First-principles data

Formula & Symmetry & Method & Remark & Distance to the convex hull [meV per atom] & Theoretical density [g/cm3] & net magnetic moment excluding 4f moments [μB per formula unit] \\
\hline
Er2CuB4O10 & P21/c & r²SCAN & 4f levels left out & 1 & 6.59 & 1 \\